Simulation summary

| Compound | Symmetry | Theory | Result |
|---|---|---|---|
| trigonal PdZn2Tl3F9 | P-3m1, No. 164 | DFT-r2SCAN | Pd 4d electron count per atom (filled states) 8.3; occupied Pd 4d band center relative to the valence band maximum -1.78 eV; F 2p electron count per atom (filled states) 5.7; occupied F 2p band center relative to the valence band maximum -3.54 eV |
| tetragonal Nb2HfTe2 | I4/mmm, No. 139 | r²SCAN+rVV10 | Te 5p electron count per atom (filled states) 4.2; normalized first moment of the occupied Te 5p projected density of states about EF -4.10 eV |